Computed values

Task: estimate the optB88-vdW result for Rb2TiClBr5 (space group I4mm, no. 107).
Answer: formation energy per atom -1.89 eV/atom